Simulation summary

- HoB$_2$C$_2$ in P4/mbm, #127: DFT-PBE bulk modulus 182 GPa
- La$_4$O$_4$Se$_3$ in Amm2, #38: DFT-PBE bulk modulus 75 GPa
- FeTaB in P-62m, #189: DFT-PBE bulk modulus 273 GPa
- BiCs$_2$IO$_6$ in Fm-3m, #225: r²SCAN+rVV10 bulk modulus 112 GPa
- rock-salt LaSb in Fm-3m, no spin: DFT-r2SCAN bulk modulus 55 GPa; vs expt.: LaSb (Fm-3m): bulk modulus 71.5 GPa
- LaNiPdP2 in I-4m2, no spin: DFT-r2SCAN bulk modulus 134 GPa
- ZnRh2Se4 in Fd-3m: DFT-r2SCAN bulk modulus 95 GPa
- BeP2N4 in Fd-3m: DFT-PBE bulk modulus 265 GPa